{"formula": "bare Si(100) in the p(2×2) buckled-dimer reconstruction relative to OH-terminated amorphous SiO2 (4.1 groups/nm²)", "case": "initial uptake of Ge2H6 with no inhibitor, 10 Pa precursor partial pressure", "xc": "transition-state theory on rev-vdW-DF2//r2SCAN+rVV10 (no better than guessing on published processes)", "remark": "this method missed its lab check on sticking probabilities; first steps on ideal surfaces, not a film's selectivity; one patch of a glass that a learned potential made; the slab has a lower form; this approach missed its lab check on selectivity", "common logarithm of the uptake rate on bare Si normalized to that on SiO2 at 400 °C": 12.5, "common logarithm of the uptake rate on bare Si normalized to that on SiO2 at 500 °C": 10.4}